{"compound": "amorphous Si3N4 substrate covered with NH2 at 4.3 per nm² and NH at 4.3 per nm²", "system": "etch step (*N)2SiF2 + HCl(g) → (*N)SiClF2 + *NH (HCl breaking the Si-N back bond; once the site has reacted with 1 HF), at the Si atom initially bonded to two F (1.59, 1.60 Å) and two N (1.71, 1.73 Å), 1.71 Å bond cleaved, 1.16 nm² surface cell", "method": "HSE06-D3(BJ)//r2SCAN+rVV10", "remark": "not checked against measurements; a proton is already shared or passed in the adsorbed state; one patch of a glass that a learned potential made; one site of one small amorphous model; the surface is metastable, as it has a lower form", "adsorption energy before reaction (negative if bound) [eV]": -1.01}